Computed values

GFN1-xTB (tight binding) predicts that tetragonal Al2 Ga1 P4 Sc1 in P4/mmm (+3% (001) biaxial strain, out-of-plane dimension fixed) has an energy relative to the unstrained cell of 18.82 meV/atom and a mean in-plane stress, positive in tension of 5.397 GPa. PBEsol predicts that In4AlP3As2 in R3m has a volume of 25.4 Å³/atom. PET-OMAD-S (machine-learned potential) gives LaSr4 in R-3m a bulk modulus of 14 GPa. r2SCAN gives orthorhombic Ge2 Nb1 O6 Zr1 in Pmm2 a volume of 13.7 Å³/atom. vdW-DF-cx gives tetragonal Cu1 Se1 in P4/nmm an energy of formation of 0.02 eV/atom. When Cu1 Se1 (P63/mmc) is measured, the formation enthalpy is -39.5 kJ/mol, or -0.205 eV/atom (298 K). r2SCAN gives Sn3Sb in Pmmm a density of states within about 0.2 eV of the Fermi level of 0.526 states/eV per atom. r2SCAN predicts that rhombohedral Li2 O8 Se1 V3 in R-3m has a largest spin moment on one atom of 1.700 μB. PBEsol gives Pb10S9Se in C2/m a calculated smallest direct gap of 0.184 eV. PBEsol gives orthorhombic Al1 B2 Ga1 N4 in Amm2 (+1% uniaxial strain parallel to [001]) a lowest optical phonon at the zone centre (negative if imaginary) of 194.4 cm⁻¹, a mean electronic relative permittivity of 5.187 and a long-wavelength refractive index (mean over directions) of 2.277. HSE06 gives tetragonal F2 Fe1 in P4_2/mnm a calculated band gap of 3.69 eV. PBE predicts that rhombohedral B6 P1 in R-3m (+1% uniaxial strain parallel to [0001]) has a lowest optical phonon at the zone centre (negative if imaginary) of 328.4 cm⁻¹, a mean electronic relative permittivity of 7.542, a long-wavelength refractive index (mean over directions) of 2.746 and a birefringence (extraordinary less ordinary index) of 0.005. As measured, unstrained B6 P1 (R-3m) has a refractive index of 2.8 (at 589 nm, in the basal plane, 300 K). optB88-vdW gives hexagonal MoP (+2.4% (0001) biaxial strain, out-of-plane dimension fixed) a lowest optical phonon at the zone centre (negative if imaginary) of 346.4 cm⁻¹.